formula, space group, case, functional, remark, result
3R-MoS2, R3m, Sc on Mo's site, DFT-HSE06, less sure for a partly filled d or f shell; a charge may not be stable; not checked against measurements, charge-state transition level (2-/3-) referenced to the VBM 1.21 eV; charge-state transition level (2-/3-) under the CBM 0.09 eV
monoclinic HfO2, P21/c, "N on O's site next to Ta on Hf's site, on the O site with 3 Hf neighbours at a mean 2.08 Å, net spin 1 μB at charge +3 and 0 μB at charge +2, in a metastable form at charge +3", DFT-HSE06, one charge is never the lowest (negative U); the pair isn't bound at some charges, charge-state transition level (3+/2+) referenced to the VBM 1.31 eV; charge-state transition level (3+/2+) under the CBM 4.41 eV
HZO, #65, Cu_Hf center, r2SCAN with HSE06 band edges, not converged with the cell's size; less sure for a partly filled d or f shell; the host's gap may be too narrow; this method missed its lab check, charge-state transition level (0/1-) referenced to the VBM 0.60 eV; charge-state transition level (0/1-) under the CBM 4.70 eV